{"compound": "gaseous SbEt2⁻", "system": "singlet, anion of: diethylantimony", "method": "ωB97X-D3(BJ)", "distance from central Sb to ligand C [angstrom]": 2.195, "angle between two Sb–C bonds [°]": 93}
{"compound": "otherwise H-passivated Si(001)-2×1 surface", "system": "reaction SiH2Cl2(g) → SiH2Cl* + Cl* (dissociative adsorption; SiH2Cl goes to the Sn atom and Cl to the Si atom) at the two atoms of one dimer (bare Si and bare Sn), A = 2.36 nm² per surface cell", "method": "rev-vdW-DF2//r2SCAN+rVV10", "remark": "r2SCAN+rVV10 missed its lab check on barriers; a barrierless path may exist", "barrier height referenced to the adsorbed state [eV]": 0.45, "saddle-point energy relative to the separated reactants [eV]": 0.03, "activation energy of the reverse reaction [eV]": 1.61, "overall activation energy, largest rise from any state to a later one [eV]": 0.45}
{"compound": "wurtzite GaN", "system": "Cr_Ga defect, charge +1, spin 1, about C3v symmetry, nucleus: Ga with 4 N at 1.94 to 1.99 Å, 3.2 Å from the atom with the most spin, mean of 3 alike", "method": "DD-PBE0 on HSE06 geometries", "⁶⁹Ga quadrupole coupling constant [MHz]": 13.9, "spin density integrated over the atom's Voronoi cell [electrons]": 0.006}
{"compound": "tetragonal (P42/nmc) Hf0.5Zr0.5O2 with Ge on 6.25% of the cation sites", "system": "clamped to the polar phase's (111) plane at -1% biaxial strain, in its own lowest orientation, one quasi-random Hf15Zr15Ge2O64 cell", "method": "r2SCAN+rVV10", "remark": "the tetragonal cell is distorted, and is tetragonal only on average", "ρ [g/cm3]": 8.069, "effective polar phonon wavenumber [cm⁻¹]": 240}
{"compound": "diffusion of the Al vacancy along the coincidence interface of RuAl(110) with Si-terminated 3C-SiC(111)", "system": "13:20 heterointerface supercell, azimuthal angle 16.1°, misfit strain of 0.8% and -1.3% accommodated in SiC", "method": "PBEsol", "remark": "the same calculation in r2SCAN missed its lab check; an idealized interface", "migration barrier Em, [001] direction [eV]": 2.79, "migration barrier Em, [1-10] direction [eV]": 2.79}
{"compound": "the reaction WO2Cl2* + Si* → WO2Cl* + SiCl* on W(110)", "method": "RPBE//rev-vdW-DF2", "remark": "a pose with a barely broken bond is lower", "activation barrier from reactants adsorbed at infinite separation [eV]": 0.24}
{"compound": "amorphous Si3N4 with 4.3 NH2 and 4.3 NH per 100 Å² of surface", "system": "reaction N-H* + HfCp(NMe2)3 → N-Hf(C5H5)(NMe2)2* + HNMe2 (HfCp(NMe2)3 = (cyclopentadienyl)tris(dimethylamido)hafnium) at a full inhibitor layer of acetylacetone (enol) (bound by Hacac + NH2* → C5H7O2* + NH3; 3.4 per nm²), less one molecule per cell,, 1.16 nm² supercell, gas pressure 10 Pa", "method": "transition-state theory on optB88-vdW//r2SCAN+rVV10", "remark": "not checked against measurements; from a constrained structure, not a true saddle; its edge-sharing tetrahedra may be unusually reactive; one patch of a glass that a learned potential made; the slab has a lower form; with estimated vibrations", "log10 of the site-normalised net rate (s⁻¹) at 150 °C, parallel reactions not considered": -17.5, "log10 of the site-normalised net rate (s⁻¹) at 250 °C, parallel reactions not considered": -14.9, "log10 of the site-normalised net rate (s⁻¹) at 350 °C, parallel reactions not considered": -13.2}
{"compound": "surface-hydroxylated m-HfO2(-111) (2.3 OH_t and 2.3 OH_br per nm²)", "system": "C atom (in CH3O; bonded to 3 H and O) of reacted SiMe3(OMe) (split into C3H9Si (on O) and CH3O (on Hf)), coverage 0.76 × 10¹⁴ cm⁻²", "method": "r2SCAN+rVV10", "remark": "other products may be lower", "smallest bond length d(C–H) [angstrom]": 1.09, "longest C–H bond [angstrom]": 1.10, "C–O bond length [angstrom]": 1.41, "height z (z = 0 at the top heavy atom of the adsorbate-free surface) [angstrom]": 1.0}
{"compound": "single Mo adatom on monolayer h-BN", "method": "r2SCAN+rVV10", "d_min(adatom–B) at the saddle point of the lowest-energy hopping path [angstrom]": 3.07, "adatom z coordinate at the saddle point of the easiest hop, with the clean surface's topmost atom at z = 0 [angstrom]": 3.02, "net Bader charge at the saddle point of the lowest-energy hopping path [e]": 0.07, "magnitude of the adatom's Hirshfeld spin moment at the transition state of the lowest-barrier hop [μ_B]": 5.71}
{"compound": "indium gallium oxide (amorphous, 1 In per 2 Ga)", "system": "Ga atom (bonded to 5 O; 2.78 Å from the defect) at interstitial H (charge +1; as a hydroxyl; nearest metals Ga at 2.4 Å, Ga at 2.4 Å, Ga at 2.7 Å, Ga at 2.8 Å and Ga at 3.0 Å)", "method": "HSE06 on r2SCAN geometries", "remark": "such values missed their lab check; a learned potential made the glass; includes a lasting rearrangement of the glass", "⁷¹Ga quadrupolar coupling constant C_Q [MHz]": 22.7}
{"compound": "underdense amorphous InGaZnO4 of density 5.24 g/cm³", "system": "In atom (neighbours O at 2.06, 2.13, 2.17, 2.18, 2.28 and 2.42 Å; nearest metal In at 3.28 Å; 4.45 Å from the defect) at an O vacancy (charge +1; the missing O was bonded to 2 In and 2 Zn; nearest metals In at 1.8 Å, In at 2.1 Å, Zn at 2.2 Å, Zn at 2.3 Å and Ga at 3.4 Å)", "method": "HSE06 on r2SCAN geometries", "remark": "a learned potential made the glass; this form is never the stable one in HSE06", "local s spin magnetization inside the PAW sphere [electrons]": 0.002, "atomic p spin population (PAW sphere) [electrons]": 0.002, "d spin density integrated over the atom's PAW sphere [electrons]": 0.001}
{"compound": "Si(100)-(2×1):H,OH with one of each on every dimer and all OH along the same edge of the row", "system": "C atom (bonded to 3 H and C; one of 2 alike) of intact adsorbed AlMe2(OiPr), coverage 0.85 × 10¹⁴ cm⁻²", "method": "HSE06 ΔSCF on r2SCAN+rVV10 geometries", "remark": "its lab check passed, but had no case like this", "C 1s core-level binding energy (CLBE, from the surface's pre-adsorption vacuum level, aligned to one measured peak) [eV]": 288.99}
{"compound": "gaseous FeS⁺", "system": "sextet, cation of: iron monosulfide", "method": "ωB97X-D3(BJ)", "remark": "a ground state's spin is unsure", "Hirshfeld atomic charge of Fe [e]": 0.87, "Hirshfeld atomic charge of S [e]": 0.13, "Hirshfeld Nα − Nβ for the Fe atom": 3.72, "Hirshfeld Nα − Nβ for the S atom": 1.28}
{"compound": "indium zinc oxide (amorphous, 1 In per 3 Zn)", "system": "O atom (neighbours Zn at 1.92 Å (which has 3 O), Zn at 1.98 Å (4 O), In at 2.15 Å (6 O); 2.23 Å from the defect) at an O vacancy holding one H (charge -1; as H on metal; the missing O was bonded to 1 In and 3 Zn; nearest metals Zn at 1.5 Å, Zn at 1.7 Å, Zn at 1.8 Å, Zn at 2.6 Å and Zn at 2.9 Å)", "method": "LAK ΔSCF on r2SCAN geometries", "remark": "not checked against measurements; a learned potential made the glass; metals trap two of the electrons, and in HSE06 such forms are almost never as stable as charge +1; without the cell's charged background, about 0.2 eV higher per unit of positive charge", "ΔBE(O 1s) relative to the O mean in the defect-free film [eV]": -0.74}
{"compound": "the gas-phase reaction PdMe2(PMe3)2 → PdMe2(PMe3) + PMe3", "method": "a collision-limit estimate on CCSD(T)//PBE0-D3(BJ)", "remark": "not checked against measurements", "log₁₀ of the upper-bound high-pressure-limit rate coefficient in s⁻¹ at 200 °C": 4.0, "log₁₀ of the upper-bound high-pressure-limit rate coefficient in s⁻¹ at 300 °C": 6.8, "log₁₀ of the upper-bound high-pressure-limit rate coefficient in s⁻¹ at 400 °C": 8.7}
{"compound": "clean RuAl(110) surface", "system": "surface Al atom (bonded to 6 Ru and 3 Al, and to 2 C of the adsorbate; 0.3 Å below the adsorbate-free surface's top heavy atom) beside intact adsorbed NiCp2, coverage 1.00 × 10¹⁴ cm⁻²", "method": "r2SCAN on r2SCAN+rVV10 geometries", "remark": "partly dissociated, with a bond stretched by over 18%", "Bader effective charge of aluminum in the ground state [e]": 2.12, "atoms-in-molecules (AIM) charge on Al with the core vacancy present and its charge counted [e]": 1.00}
{"compound": "gas-phase dissociative ionization e⁻ + Ga(allyl)Me2 → Ga(allyl)Me⁺ + CH3 + 2 e⁻", "method": "PBE0-D3(BJ)//ωB97X-D3(BJ)", "remark": "not checked against measurements", "minimum energy thermochemically required for the reaction at 0 K [eV]": 9.00}
{"compound": "gaseous Ti(NH2)2(NMe2)2", "system": "name: diamidobis(dimethylamido)titanium", "method": "ωB97M-V//ωB97X-D3(BJ)", "remark": "not checked against measurements", "vertical ionization potential [eV]": 7.81, "adiabatic ionisation energy [eV]": 6.99, "EA_ad [eV]": 0.43, "vertical electron detachment energy of the anion [eV]": 0.99}
{"compound": "Ti adatom on a free-standing 1T-HfS2 monolayer containing a single top-layer S vacancy", "system": "adsorbed from above, 47-atom sheet supercell", "method": "r2SCAN+rVV10", "HOMO level, with the atom-side vacuum level as zero [eV]": -4.74, "LUMO energy relative to the vacuum level on the atom's side [eV]": -4.58}
{"compound": "gaseous MoF5(NCO)", "system": "name: pentafluoro(isocyanato)molybdenum", "method": "ωB97M-V without VV10//ωB97X-D3(BJ)", "molecular dipole moment [D]": 1.76}
{"compound": "bare (0001) face of ruthenium", "system": "reaction Ta(NMe2)5 → C10H29N5Ta* + H* (by C-H scission; Ta(NMe2)5 = pentakis(dimethylamido)tantalum), A = 1.01 nm² per cell", "method": "r2SCAN+rVV10", "Bader partial charge on the reacting Ru atom in the transition-state structure [e]": 0.08, "Bader partial charge on the reacting C atom in the transition-state structure [e]": 0.19, "Bader partial charge on the reacting H atom in the transition-state structure [e]": -0.06}
{"compound": "gaseous VCl3(NHMe)⁻", "system": "triplet, anion of: trichloro(methylamido)vanadium", "method": "r2SCAN-D4//ωB97X-D3(BJ)", "remark": "the singlet is spin-contaminated, so the true gap is probably about twice this", "electronic energy difference (singlet minus triplet) [eV]": 0.61}
{"compound": "substitutional Ni (Si site) at the (110) twin boundary of NiSi in the MnP structure", "system": "boundary loaded with 1.47 solute atoms per nm²", "method": "r2SCAN", "nearest-neighbour Ni–Si spacing (minimum) [angstrom]": 2.27, "closest Ni-Ni approach [angstrom]": 2.44, "q_Bader(Ni solute) [e]": -0.22, "additional expansion perpendicular to the boundary plane vs. the clean boundary [angstrom]": -0.06}
{"compound": "Si52N56H16 supercell representing Si-rich amorphous SiN:H with 13 at% H", "system": "reaction Si-N + NH3 → Si-NH2 + H-N of one molecule with one Si-N bond, average of 3 typical bonds", "method": "r2SCAN+rVV10", "remark": "this method missed its lab check on reaction energies; the glass is a bond-switching model; many such bonds gave no path; at some sites the attacked bond doesn't fully break; at some sites it includes a lasting rearrangement of the glass", "reaction energy relative to the gas-phase molecule and the pristine glass (negative = exothermic) [eV]": 1.59}